Simulation summary

Calculations on trigonal WRu5N3 [P3m1] with HSE yield a density of states within about 0.2 eV of the Fermi energy of 0.658 states/eV per atom.

With rSCAN, we obtain for tetragonal MgAgZn2 [I4/mmm] a density of states within about 0.2 eV of the Fermi energy of 0.244 states/eV per atom and a Fermi-surface average of vF of 10.82 10⁵ m/s.

With DFT-LDA, we obtain for tetragonal SbSeO [I4/mmm] (on the lattice of SbSO) a density of states within about 0.2 eV of the Fermi energy of 0.132 states/eV per atom.

With MS-B86bl, we obtain for trigonal SrGa2Si2 [P-3m1] a density of states within about 0.2 eV of the Fermi energy of 0.168 states/eV per atom.

Calculations on tetragonal ScNb2Mn3 [P4/mmm] (at 8 GPa) with HSE (remark: doubtful: the cells may be in different spin or electronic states, so their differences needn't come from the stated change) yield a density of states within about 0.2 eV of the Fermi energy of 0.495 states/eV per atom, a spin polarization around the Fermi energy of -7.01 % and a largest atomic spin magnetic moment of 3.749 Bohr magnetons.

With DFT-LDA, we obtain for rhombohedral Lu4S [R-3m] a density of states within about 0.2 eV of the Fermi energy of 1.128 states/eV per atom.

Calculations on Ag4NiZn3 [P4/mmm] with BEEF-vdW yield a density of states within about 0.2 eV of the Fermi energy of 0.426 states/eV per atom.

Calculations on tetragonal Ag8Al [I4/mmm] (+3% biaxial strain in the (110) plane) with DFT-LDA yield a density of states within about 0.2 eV of the Fermi energy of 0.285 states/eV per atom.

Calculations on orthorhombic ZrNb2CN2 [Imm2] with r²SCAN yield a density of states within about 0.2 eV of the Fermi energy of 0.315 states/eV per atom, an orientationally averaged unscreened plasma frequency of 6.604 eV and a direction-averaged ρλ of 9.136 10⁻¹⁶ Ω m².

With DFT-LDA, we obtain for hexagonal InBi [P63mc] a density of states within about 0.2 eV of the Fermi energy of 0.062 states/eV per atom.

With HSE, we obtain for PtGe2 [Fm-3m] a density of states within about 0.2 eV of the Fermi energy of 0.314 states/eV per atom, a Fermi-surface average of vF of 8.979 10⁵ m/s, a Hill-averaged shear modulus GH of 15.81 GPa, a polycrystalline Young's modulus (Hill) of 45.61 GPa, an elastic tensor component C11 of 157.7 GPa and an elastic tensor component C12 of 119.4 GPa.

Calculations on tetragonal RhAl [P42/mmc] with DFT-LDA yield a density of states within about 0.2 eV of the Fermi energy of 0.645 states/eV per atom.